Computed values

B33 PdZr was studied in DFT (LDA) (remark: without LO-TO splitting), where its highest phonon wavenumber at q = 0 (without LO–TO splitting) equals 190 cm-1.